{"formula": "Si2N2O", "sg": "Cmc21", "case": "Mn on Si's site, charge 0, spin 3/2, about C1 symmetry, nucleus: O with 1 Si at 1.62 Å and 1 Mn at 1.77 Å, 1.77 Å from the atom with the most spin", "xc": "r²SCAN on HSE06 geometries", "¹⁷O C_Q [MHz]": -3.40, "Voronoi spin population of the atom [electrons]": 0.098}
{"formula": "α-Al2O3", "sg": "R-3c", "case": "Bi on Al's site, charge +1, spin 1/2, about C3 symmetry, nucleus: Bi with 6 O at 2.08 to 2.22 Å, part of the defect and with the most spin", "xc": "r²SCAN on HSE06 geometries", "Voronoi spin population of the atom [electrons]": 0.238}